DFT results

DFT (r2SCAN) run on BaPaOs2 (No. 225) finished: density ρ = 14.07 g/cm3, energy of cohesion = 5.53 eV per atom, D(E_F) = 0.593 per eV per atom
VASP (HSE06 on PBE+U geometries) run on Zn in AlN finished: energy of the defect level above the VB edge = 0.9162 eV, hole capture barrier height = 0.114 eV
DFT-PBE run on MgPt8Ag (C2/m) finished: density ρ = 17.86 g/cm3, energy relative to competing phases = 18 meV atom⁻¹, energy of cohesion = 5.08 eV per atom, D(E_F) = 0.96 per eV per atom
DFT-PBE run on RbZrRh5As2 (No. 123), (001) surface plane, alt. termination finished: surface energy γ = 0.49 J/m2
DFT (r2SCAN) run on In2Ge3Te3O18 (No. 165) finished: net magnetization = 0.00 μB per atom
DFT (r2SCAN) run on Y2Ru2Al (No. 139) finished: V/N = 20.2 Å³/atom
Our DFT code (r2SCAN) run on C-doped GaAs (10^15.4 cm⁻³) grown at 480 °C with an anion share of 0.8 finished: log10 p (cm^-3) = 15.40, acceptor ionization energy = 0.0202 eV, chemical potential excess over saturation = 1.26 eV
hybrid DFT (HSE06) run on CaB2C2 (No. 140) finished: calculated smallest valence-to-conduction band separation at the same k-point = 1.69 eV
r2SCAN+rVV10 run on AuSbTe (No. 15) finished: minimum site-exchange energy of two unlike atoms = 0.48 eV
DFT (r2SCAN) run on Tm2SiO5 (No. 14) (remark: 4f levels left out) finished: calculated band gap = 5.45 eV
Our DFT code (PBEsol) run on HfO2: polar orthorhombic HfO2 with 1 N added and 3 O removed, in charge state −1, structure 3508c7 finished: energy relative to the initial configuration = -0.37 eV
learned potential, on a structure that it relaxed and DFT didn't run on TbCuAs2 (No. 129), (102) surface plane finished: MLIP adsorption energy E_ads of H at the MLIP-relaxed geometry = -0.28 eV, ΔE_ads of CH3 (ML potential for both geometry optimisation and energy) = 0.30 eV, hydrogen adsorption energy minus CH3 adsorption energy, relaxed and evaluated with a machine-learning interatomic potential = -0.58 eV
DFT (r2SCAN) run on Th4Co4Ge12H (Cm), no spin finished: enthalpy of formation = -0.44 eV per atom
r2SCAN+rVV10 run on NaTaTe2 (No. 157) finished: enthalpy of formation = -0.62 eV per atom
DFT (r2SCAN) run on Au2ZrSn (No. 225), (331) surface plane finished: surface energy γ = 0.65 J/m2
PET-MAD corrected by r2SCAN+U, by classical dynamics run on CoNbO4 (C2/m) (remark: an upper limit) finished: log10 of the O tracer diffusion coefficient (or its upper bound) at 1200 K with 2% O vacancies, from MD with a DFT-corrected potential = -8.33 cm²/s, base-10 logarithm of the partial ionic conductivity of oxygen at 1200 K with 2% of O sites unoccupied (value or upper bound) = -2.80 log₁₀ of S/cm